Simulation summary

OH-terminated amorphous SiO2 (4.1 OH nm⁻²), reaction Ru(tmm)(CO)3 → Ru(tmm)(CO)2* + CO (Ru(tmm)(CO)3 = tricarbonyl(trimethylenemethane)ruthenium) at a full inhibitor layer of acetic acid (bound by AcOH + OH* → C2H3O2* + H2O; 3.4 per nm²), supercell area 1.45 nm², p_gas = 10 Pa by transition-state theory on optB88-vdW//r2SCAN+rVV10 (remark: not checked against measurements; from a constrained structure, not a true saddle; one patch of a glass that a learned potential made; the constraint may raise the top; the slab has a lower form; with estimated vibrations) -> log10 of the rate constant of the reaction from the adsorbed state in s⁻¹ (250 °C) -6.9